Calculated properties

a-Al2O3 slab with 7.2 surface OH per nm², reaction [C4H10O3Si]H* + MoO2Cl2 → [C4H10O3Si]MoO2Cl* + HCl at a full inhibitor layer of butyltrihydroxysilane (bound by Si(nBu)(OH)3 + OH* → SiC4H11O3* + H2O; 3.6 per nm²), 1.11 nm² cell by r2SCAN+rVV10 (remark: an unconfirmed saddle; one patch of a glass that a learned potential made; the slab has a lower form) => H–Cl distance between the reacting atoms in the transition state 1.45 Å, Mo–O distance between the reacting atoms in the transition state 1.98 Å, O–H distance between the reacting atoms in the transition state 1.36 Å, Mo–Cl distance between the reacting atoms in the transition state 2.75 Å
amorphous HfO2 with 6.7 OH per nm², reaction O-H* + MoO2Cl2 → O-MoO2Cl* + HCl at a full inhibitor layer of (dimethylamino)trimethylsilane (bound by SiMe3(NMe2) + H* → SiC3H9* + C2H7N; 2.5 per nm²), less one molecule per cell,, 1.19 nm² cell by r2SCAN+rVV10 (remark: one patch of a glass that a learned potential made) => H–Cl distance between the reacting atoms in the transition state 1.70 Å, Mo–O distance between the reacting atoms in the transition state 1.92 Å, O–H distance between the reacting atoms in the transition state 1.11 Å, Mo–Cl distance between the reacting atoms in the transition state 3.54 Å
a-TiO2 slab with 4.1 surface OH per nm², reaction O-H* + MoO2Cl2 → O-MoO2Cl* + HCl at a full inhibitor layer of butanethiol (bound by BuSH + OH* → C4H9S* + H2O; 2.7 per nm²), 1.46 nm² cell by r2SCAN+rVV10 (remark: an unconfirmed saddle; one patch of a glass that a learned potential made) => H–Cl distance between the reacting atoms in the transition state 1.42 Å, Mo–O distance between the reacting atoms in the transition state 2.19 Å, O–H distance between the reacting atoms in the transition state 1.42 Å, Mo–Cl distance between the reacting atoms in the transition state 3.22 Å
hydroxylated monoclinic ZrO2(-111) with 4.5 bridging OH nm⁻², reaction O-H* + MoO2Cl2 → O-MoO2Cl* + HCl at a full inhibitor layer of acetylacetone (enol) (bound by Hacac + OH* → C5H7O2* + H2O; 3.0 per nm²), 1.33 nm² cell by r2SCAN+rVV10 => H–Cl distance between the reacting atoms in the transition state 1.40 Å, Mo–O distance between the reacting atoms in the transition state 1.92 Å, O–H distance between the reacting atoms in the transition state 1.52 Å, Mo–Cl distance between the reacting atoms in the transition state 2.80 Å